DFT results

With r2SCAN+rVV10, we obtain for the reaction Si-H + H2O → Si-OH + H2 of one molecule with one Si-H bond in hydrogenated amorphous silicon nitride (SiN:H) with 20% H (modelled as Si44N62H26) (at one 1.48 Å bond picked for a low product, with the attacked Si bonded to 1 H and 3 N, and the leaving H to 1 Si, in the product) (remark: the glass is a bond-switching model) a Bader charge of the attacked Si of 3.14 e and a Bader charge of the molecule's O of -1.49 e.

With PW6B95-D3(BJ)//ωB97X-D3(BJ), we obtain for the abstraction MoBr4(g) + SiH3(g) → MoBr3(g) + SiH3Br(g) (remark: the same calculation in ωB97M-V missed its lab check on activation energies) an activation enthalpy at 298 K (from separated reactants, quartet path) of -63.2 kJ/mol.

Calculations on gaseous B(GeH3)Cl2 (name: dichloro(germyl)borane) with binary-encounter-Bethe (BEB) theory on Hartree-Fock orbitals with an ωB97M-V threshold (remark: not checked against measurements) yield an electron-impact ionization rate coefficient (Maxwellian electrons, kT = 2 eV) of 2.1e-16 m³/s, an electron-impact ionization rate coefficient (Maxwellian electrons, kT = 3 eV) of 2.1e-15 m³/s, an electron-impact ionization rate coefficient (Maxwellian electrons, kT = 5 eV) of 1.5e-14 m³/s and an electron-impact ionization rate coefficient (Maxwellian electrons, kT = 10 eV) of 8.5e-14 m³/s.

Calculations on a Ga vacancy adjacent to O incorporated on the N sublattice (VGa–ON) in GaN (gallium(III) nitride) (charge 0, spin 1, about Cs symmetry, nucleus: Ga with 4 N at 1.92 to 1.95 Å, 1.92 Å from the atom with the most spin, mean of 2 alike, the lower in isotropic coupling's size of 2 such) with HSE06 (remark: the ground state is unsure) yield a quadrupole coupling eQVzz/h of ⁶⁹Ga of 10.9 MHz, a field-gradient asymmetry η of 0.38, a net spin on the atom (in its Voronoi cell) of -0.005 electrons, a net s spin on the atom (in its PAW sphere) of -0.006 electrons, a net p spin on the atom (in its PAW sphere) of -0.011 electrons and a net d spin on the atom (in its PAW sphere) of 0.009 electrons.

Calculations on interstitial Na at the inversion domain boundary of the type IDB* on (10-10) in ZnO (zinc(II) oxide) [No. 186] (charge +1) with r2SCAN yield a Bader charge of Na (on the lowest site in the fault) of 0.83 e, a distance from Na to its nearest atom (on the lowest site in the fault) of 2.18 Å, a Bader charge of Na (far from the fault) of 0.82 e and a distance from Na to its nearest atom (far from the fault) of 2.148 Å.

With ωB97M(2)//PBE0-D3(BJ), we obtain for the gas-phase reaction P(tBu)3 → PH(tBu)2 + Me2C=CH2 (remark: not checked against measurements) a reaction enthalpy at 298 K of 39.4 kJ/mol.

Calculations on gaseous IrCl (name: iridium monochloride) with binary-encounter-Bethe (BEB) theory on Hartree-Fock orbitals with an ωB97M-V threshold (remark: not checked against measurements; its ionization threshold is unsure; Hartree-Fock's electronic state may differ from DFT's) yield a total electron-impact ionization cross section at 10 eV of 0.0652 Å², a total electron-impact ionization cross section at 12 eV of 0.632 Å², a total electron-impact ionization cross section at 15 eV of 1.99 Å², a total electron-impact ionization cross section at 20 eV of 4.29 Å², a total electron-impact ionization cross section at 30 eV of 7.05 Å² and a total electron-impact ionization cross section at 50 eV of 9.10 Å².

Calculations on the gas-phase dissociative ionization e⁻ + AsO(OH) → As(OH) + O⁺ + 2 e⁻ with ωB97M-V//ωB97X-D3(BJ) (remark: not checked against measurements) yield a thermochemical threshold energy at 0 K of 19.35 eV.

With r2SCAN+rVV10, we obtain for tBuOH adsorbed on Ru(0001), with a full layer of H in fcc hollows (coverage 0.99 per nm², intact) a net Bader charge on the adsorbate of 0.00 e and a work function change on adsorption of -0.57 eV.

With PBEsol, we obtain for Dy-substituted GaN in the layered hexagonal phase, kept flat, with Dy at 25% cation-site occupancy (stress-free, one quasi-random Ga36Dy12N48 cell) (remark: the same calculation in HSE06 missed its lab check; 4f levels left out) a calculated band gap (counting any defect levels) of 1.03 eV.

With r2SCAN+rVV10//rev-vdW-DF2, we obtain for the loss of one H atom from adsorbed PH2 to the Ni/Si-terminated NiSi(111) surface, leaving PH* and H* (remark: the same calculation in rev-vdW-DF2 missed its lab check; the surface itself rearranges) an activation barrier from the adsorbed reactant of 0.23 eV.

With rev-vdW-DF2//PBE0-D3(BJ), we obtain for the gas-phase reaction Al(N(CH3)2)2(Me-amd) → Al(CH3NC(CH2)NCH3)(N(CH3)2) + HN(CH3)2 (Me-amd: N,N'-dimethylacetamidinate) (remark: not checked against measurements) a reaction enthalpy at 298 K of 214.6 kJ/mol.

With optB88-vdW//rev-vdW-DF2, we obtain for Co(CH2CCH2)(CO)3(a) → Co(CO)3(a) + CH2CCH2(a) on the cobalt (0001) surface (remark: this method puts whole depositions too far uphill; a ligand is bound by another atom than usual; the program warned about an electronic state) a reaction energy (each species adsorbed separately) of 0.14 eV.

With LC-ωPBE-D3(BJ)/SMD//B3LYP-D4 with no outer waters, we obtain for the aqueous conversion of [Fe(C3H5NO2S)(H2O)3]⁺ (octahedral, sextet, ligand bound by 1 amine N, 1 carboxyl O and 1 thiol S) to [Fe(C3H6NO2S)(OH)(H2O)2]⁺ (trigonal bipyramidal, sextet, ligand bound by 1 carboxyl O and 1 thiol S, protonated at amine N) (balanced by liquid water; ligand, in any protonation state: L-cysteinate) (remark: not checked against measurements; a ligand is largely a radical, so the oxidation state is only formal) a standard Gibbs energy change at 25 °C of 20.9 kJ/mol.

Calculations on a surface Ta atom (bonded to 5 N, and to O of the adsorbate; 0.6 Å below the adsorbate-free surface's top heavy atom) beside reacted CO (turned into CNO (with N from the slab, on Ta)) on bare cubic TaN(100), distorted (coverage 0.65 per nm²) with r2SCAN ΔSCF on r2SCAN+rVV10 geometries (remark: its lab check passed, but had no case like this; the thin slab distorts; the surface is metastable, as it has a lower form; includes a rearrangement of the slab; the slab is probably too thin, so it may be 0.4 eV off; other products may be lower) yield a core-level Ta 4f7/2 binding-energy shift (relative to the substrate's own line) of -0.04 eV, an initial-state part of the Ta 4f7/2 shift (relative to the substrate's own line) of -0.15 eV and a final-state (screening) part of the Ta 4f7/2 shift (relative to the substrate's own line) of 0.11 eV.

With r2SCAN, we obtain for Ag in an interstitial position (Ag(i)) in Si (silicon) (in its lowest form at each charge) a relaxation volume (charge +1, Fermi level at the valence band top) of 14.2 Å³, a relaxation volume (charge +1, Fermi level at the conduction band bottom) of 11.4 Å³, a slope of the formation energy with tensile biaxial strain in the (001) plane (charge +1, Fermi level at the valence band top) of -109 meV/% and a slope of the formation energy with tensile strain under uniaxial stress along [110] (charge +1, Fermi level at the valence band top) of -51 meV/%.